Computed values

When a sheet of NbS2 (space group P-6m2) (1 layer) is calculated with rVV10, the cleavage energy is 0.46 J/m².